Computed values

Task: estimate the ωB97M-V/SMD//B3LYP-D4 result for the aqueous cleavage of the Si-N bond of Si(OH)3-NHSiF3 (a cluster model of silicon nitride) by OH⁻ (3 further explicit waters, etchant at 1 mol/L, associative path) (remark: this method missed its lab check).
Answer: electronic energy of the intermediate relative to the separated reactants (adduct) -87.2 kJ/mol

Task: estimate the ωB97M-V/SMD//B3LYP-D4 result for the reaction of F⁻(aq) with the silicon nitride model cage Si₄(NH)₆ that breaks the Si–N bond of Si(OH)-NH at one corner (remaining corners terminated with H) (3 additional explicit H₂O, etchant at 1 mol L⁻¹, associative reaction path) (remark: this method missed its lab check).
Answer: electronic energy of the intermediate relative to the separated reactants (adduct) -50.2 kJ/mol and electronic energy of the second transition state relative to the separated reactants (Si-N breaks and 2 H transfers) -21.6 kJ/mol

Q: What does ωB97M-V/SMD//B3LYP-D4 give for Ga-Sb bond breaking by acid hydrolysis (H₃O⁺, aqueous) in the Ga(OH)₂(H₂O)-SbH₂ cluster model of GaSb (hydrolysis reaction, 3 additional explicit waters, etchant concentration 1 mol/L) (remark: this method missed its lab check; includes the metal's uptake of water; the metal may hold too few waters)?
A: The electronic energy of the intermediate relative to the separated reactants (with the bond whole and no new group other than water on the metal) is -34.8 kJ/mol and the electronic energy of the product complex relative to the separated reactants is -62.8 kJ/mol.